{"compound": "silicon(IV) oxide", "space_group": "P6_522", "system": "uniaxially strained by +1.5% along [0001], zero transverse strain", "method": "BKS (force field)", "total energy per atom referenced to zero strain [meV atom⁻¹]": 2.185, "σ (uniaxial, tension positive) [GPa]": 2.577}
{"compound": "ZnCd3S2Se2", "space_group": "Pm", "system": "under biaxial strain of +2.4% in the (001) plane", "method": "SevenNet-0 (machine-learned potential)", "total energy per atom referenced to zero strain [meV atom⁻¹]": 7.444, "avg. in-plane stress (+ = tension) [GPa]": 1.871}
{"compound": "Ba2ZrSnO6", "space_group": "P4/mmm", "system": "+2% uniaxial strain along [110], other dimensions held", "method": "rigid-ion Morse (force field)", "total energy per atom referenced to zero strain [meV atom⁻¹]": 5.146, "σ (uniaxial, tension positive) [GPa]": 5.507}
{"compound": "rutile germanium(IV) oxide", "space_group": "P4_2/mnm", "system": "-1.2% axial strain in the [001] direction", "method": "rSCAN", "total energy per atom referenced to zero strain [meV atom⁻¹]": 2.181, "σ (uniaxial, tension positive) [GPa]": -5.901}
{"compound": "TiZrSr2O6", "space_group": "I4/m", "system": "uniaxially strained by +1% along [001], zero transverse strain", "method": "PET-MAD-S 1.6 (machine-learned potential)", "total energy per atom referenced to zero strain [meV atom⁻¹]": 1.235, "σ (uniaxial, tension positive) [GPa]": 3.081}
{"compound": "HfTiO4", "space_group": "F-43m", "system": "under biaxial strain of +0.5% in the (001) plane", "method": "PET-MAD-S 1.6 (machine-learned potential)", "total energy per atom referenced to zero strain [meV atom⁻¹]": 0.177, "avg. in-plane stress (+ = tension) [GPa]": 0.212}
{"compound": "zinc-blende AlP", "space_group": "F-43m", "system": "-1.2% biaxial strain in the (110) plane", "method": "TPSS", "total energy per atom referenced to zero strain [meV atom⁻¹]": 3.373, "avg. in-plane stress (+ = tension) [GPa]": -2.167}
{"compound": "CdZnS2", "space_group": "P-4m2", "system": "+2% uniaxial strain along [110]", "method": "Stillinger-Weber (force field)", "total energy per atom referenced to zero strain [meV atom⁻¹]": 2.075, "σ (uniaxial, tension positive) [GPa]": 1.510}
{"compound": "rutile titanium(IV) oxide", "system": "under biaxial strain of +2.4% in the (110) plane", "method": "rigid-ion Morse (force field)", "total energy per atom referenced to zero strain [meV atom⁻¹]": 18.22, "avg. in-plane stress (+ = tension) [GPa]": 11.10}
{"compound": "CuNiCo", "space_group": "P3m1", "system": "uniaxially strained by -2.4% along [11-20], zero transverse strain", "method": "EAM (force field)", "total energy per atom referenced to zero strain [meV atom⁻¹]": 6.282, "σ (uniaxial, tension positive) [GPa]": -7.809}
{"compound": "Hf5TiN6", "space_group": "P4/mmm", "system": "-1% uniaxial strain along [100]", "method": "PET-OMAD-S (machine-learned potential)", "total energy per atom referenced to zero strain [meV atom⁻¹]": 1.261, "σ (uniaxial, tension positive) [GPa]": -3.626}
{"compound": "Pb4Ti2Sb2O13", "space_group": "Imm2", "system": "+1.5% biaxial strain in the (100) plane", "method": "PBE", "total energy per atom referenced to zero strain [meV atom⁻¹]": 4.097, "avg. in-plane stress (+ = tension) [GPa]": 3.281}
{"compound": "Ge2Si3C5", "space_group": "P3m1", "system": "under biaxial strain of -3% in the (0001) plane", "method": "GFN1-xTB (tight binding)", "total energy per atom referenced to zero strain [meV atom⁻¹]": 31.36, "avg. in-plane stress (+ = tension) [GPa]": -14.98}
{"compound": "SnSi3C4", "space_group": "P-43m", "system": "+0.5% biaxial strain in the (111) plane", "method": "MACE-MPA-0 (machine-learned potential)", "total energy per atom referenced to zero strain [meV atom⁻¹]": 0.765, "avg. in-plane stress (+ = tension) [GPa]": 2.080}
{"compound": "SnCdAu10", "space_group": "C2", "system": "under biaxial strain of +1.5% in the (001) plane", "method": "SevenNet-l3i5 (machine-learned potential)", "total energy per atom referenced to zero strain [meV atom⁻¹]": 1.560, "avg. in-plane stress (+ = tension) [GPa]": 0.907}
{"compound": "2H-CuScO2", "system": "under biaxial strain of -0.8% in the (0001) plane", "method": "PBE", "total energy per atom referenced to zero strain [meV atom⁻¹]": 1.347, "avg. in-plane stress (+ = tension) [GPa]": -1.799}
{"compound": "NbMoSe2Te2", "system": "sheet, -1.5% biaxial strain in its plane", "method": "MACE-MPA-0 (machine-learned potential)", "total energy per atom referenced to zero strain [meV atom⁻¹]": 4.063, "mean in-plane 2D stress (positive = tensile) [N/m]": -1.250}
{"compound": "AlGa7P2As6", "space_group": "R3", "system": "under biaxial strain of +1.2% in the (0001) plane", "method": "PBEsol", "total energy per atom referenced to zero strain [meV atom⁻¹]": 2.709, "avg. in-plane stress (+ = tension) [GPa]": 1.840}
{"compound": "SnGe2Te3", "space_group": "P-3m1", "system": "(0001) in-plane biaxial strain of +2%, no out-of-plane cell relaxation", "method": "PET-OMat-S (machine-learned potential)", "total energy per atom referenced to zero strain [meV atom⁻¹]": 6.342, "avg. in-plane stress (+ = tension) [GPa]": 1.685}
{"compound": "C16 NiZr2", "system": "under biaxial strain of +1.6% in the (001) plane", "method": "MACE-MPA-0 (machine-learned potential)", "total energy per atom referenced to zero strain [meV atom⁻¹]": 5.503, "avg. in-plane stress (+ = tension) [GPa]": 2.925}
{"compound": "HgCd3S3Se", "space_group": "P3m1", "system": "sheared by +1.2% between the [1-100] and [11-20] axes", "method": "PBE", "total energy per atom referenced to zero strain [meV atom⁻¹]": 0.190, "shear stress τ [GPa]": 0.186}
{"compound": "Cu2Ag2Co", "space_group": "R3m", "system": "under biaxial strain of +0.5% in the (0001) plane", "method": "EAM (force field)", "total energy per atom referenced to zero strain [meV atom⁻¹]": 0.455, "avg. in-plane stress (+ = tension) [GPa]": 1.017}
{"compound": "tin(II) oxide", "system": "ultrathin sheet, uniaxial strain of -0.5% parallel to the shortest primitive vector", "method": "r2SCAN", "total energy per atom referenced to zero strain [meV atom⁻¹]": -0.022, "in-plane uniaxial stress (+ tensile, − compressive) [N/m]": 0.004}
{"compound": "MgZnO2", "space_group": "I-42d", "system": "-1% biaxial strain in the (100) plane", "method": "PBEsol", "total energy per atom referenced to zero strain [meV atom⁻¹]": 0.796, "avg. in-plane stress (+ = tension) [GPa]": -1.024}
{"compound": "Cd6TeS3Se2", "space_group": "Cm", "system": "under biaxial strain of -1% in the (001) plane", "method": "r2SCAN", "total energy per atom referenced to zero strain [meV atom⁻¹]": 1.151, "avg. in-plane stress (+ = tension) [GPa]": -0.659}
{"compound": "InN", "space_group": "F-43m", "system": "+2% uniaxial strain along [111], other dimensions held", "method": "GFN1-xTB (tight binding)", "total energy per atom referenced to zero strain [meV atom⁻¹]": 2.512, "σ (uniaxial, tension positive) [GPa]": 2.406}
{"compound": "Al2Ga3As2Sb3", "space_group": "Imm2", "system": "sheared by +3.6% between the [001] and [010] axes", "method": "PET-MAD-S 1.6+D3(BJ) (machine-learned potential)", "total energy per atom referenced to zero strain [meV atom⁻¹]": 4.687, "shear stress τ [GPa]": 1.599}
{"compound": "Sc2MgC2", "space_group": "P-6m2", "system": "under biaxial strain of -0.5% in the (0001) plane", "method": "MACE-MPA-0 (machine-learned potential)", "total energy per atom referenced to zero strain [meV atom⁻¹]": 0.536, "avg. in-plane stress (+ = tension) [GPa]": -1.159}
{"compound": "orthorhombic zinc germanium dinitride", "system": "under biaxial strain of +3% in the (001) plane", "method": "PBEsol", "total energy per atom referenced to zero strain [meV atom⁻¹]": 22.27}
{"compound": "Ba2HfZrO6", "space_group": "P4/mmm", "system": "-1% uniaxial strain along [110]", "method": "PBEsol", "total energy per atom referenced to zero strain [meV atom⁻¹]": 1.213, "σ (uniaxial, tension positive) [GPa]": -2.473}
{"compound": "CrTiO4", "space_group": "Pmn2_1", "system": "sheared by +2.25% between the [010] and [001] axes", "method": "MACE-MPA-0 (machine-learned potential)", "total energy per atom referenced to zero strain [meV atom⁻¹]": 1.005, "shear stress τ [GPa]": 1.225}
{"compound": "Hf2ZrTiO8", "space_group": "P-42m", "system": "+1.5% uniaxial strain along [100], other dimensions held", "method": "PET-OMAD-S (machine-learned potential)", "total energy per atom referenced to zero strain [meV atom⁻¹]": 2.700, "σ (uniaxial, tension positive) [GPa]": 5.090}